compound; space group; system; theory; remark; result
GeC; P63mc, #186; with the lattice vectors of SiC; HSE; -; calculated minimum direct energy gap 4.948 eV
CdInNO; Pmc21, #26; -; r²SCAN; -; mean atomic volume 16.0 Å³ per atom
MgY2Ni2; Immm, #71; P = 1.5 GPa; PBEsol+DMFT; -; "long-time d-shell moment in the paramagnet (maximum over sites) 0.036 μ_B; max. d-shell μ_inst 0.990 μ_B; quasiparticle mass enhancement factor m*/mb 1.123"
TiNbGaAl; Pmmm, #47; -; HSE; -; mean atomic volume 16.0 Å³ per atom
LaB2C2; I4/mcm, #140; with the lattice vectors of YB2C2; LAK; -; density of states within about 0.2 eV of the Fermi energy 0.151 states/eV per atom
LuNi2Si2; I4/mmm; +1% uniaxial strain along [100]; HSE; -; "density of states within about 0.2 eV of the Fermi energy 0.394 states/eV per atom; strain-induced change in total energy 0.806 meV/atom; longitudinal stress in uniaxial tension (+) or compression (−) 1.913 GPa"
Sn3PbTe4; Pm-3m, #221; -; r²SCAN; -; ΔE_mix vs. Fm-3m PbTe and Fm-3m SnTe 5.632 meV/atom
AgCuZnGeTe4; I-4; -0.75% biaxial strain in the (001) plane; GGA-PBEsol; without LO-TO splitting; highest Γ-point phonon frequency 218 cm-1